Calculated properties

Task: estimate the HSE06-D3//r2SCAN+rVV10 result for MoO2Cl2 adsorbed on silicon (100)-(2×1) terminated with one Cl per dimer atom (coverage 0.85 per nm², reacted: MoO2Cl3 (with Cl from the surface, on Si)) (remark: not checked against measurements; other products may be lower).
Answer: reactive adsorption energy from the gas (negative if exothermic) -0.56 eV